Simulation summary

Q: What does rVV10 give for NbPt2S3Se3 (P3m1)?
A: The volume is 21.1 Å³/atom.

Q: What does DFT (PBEsol) give for Al3NPAs (P3m1, no. 156) (remark: without LO-TO splitting)?
A: The highest zone-center phonon is 679 cm-1.

Task: estimate the DFT-LDA result for ordered Cd0.25Zn0.75Se0.25S0.75 (Amm2, no. 38).
Answer: volume 20.5 Å³/atom

Task: estimate the HSE12+SOC result for ordered Cd0.6Zn0.4Se0.4Te0.6 (Imm2, no. 44) ((010) plane strained biaxially by +2%, remaining dimensions unchanged).
Answer: calculated band gap 1.35 eV

Task: estimate the DFT (r2SCAN) result for Ga3Co2Mn (P4/mmm, no. 123) (-2.4% (110) biaxial strain) (remark: without LO-TO splitting).
Answer: highest zone-center phonon 269 cm-1

Q: What does DFT (PBEsol) give for NiCu (Pm-3m)?
A: The volume is 10.8 Å³/atom.

Task: estimate the hybrid DFT (HSE06) result for SnPdAu (Imm2, no. 44) (remark: doubtful: it relaxed to a cell whose proportions differ from the given one's by over 8%).
Answer: formation energy -0.30 eV/atom

Q: What does DFT (PBEsol) give for HfGaAs (P4/nmm)?
A: The resistivity at 300 K is 30.3 μΩ cm.

Q: What does rSCAN give for MnCoSi4 (P4/mmm)?
A: The density of states within about 0.2 eV of the Fermi level is 0.557 states/eV per atom, the spin polarisation near the Fermi level is -38.00 % and the largest spin moment on one atom is 0.684 μB.

Q: What does HSE03+SOC give for In3Al2P2Sb3 (R3m) (on the lattice of In3Ga2P2Sb3)?
A: The calculated band gap is 0.00 eV.

Q: What does DFT (PBEsol) give for PtMoHf2 (P4/mmm, no. 123)?
A: The resistivity at 300 K is 16.5 μΩ cm.

Q: What does PET-OMAD-S (machine-learned potential) give for W2VHf (F-43m, no. 216)?
A: The longitudinal speed of sound in a polycrystal is 4.135 km/s, the transverse speed of sound in a polycrystal is 1.793 km/s and the elastic Debye temperature is 239.1 K.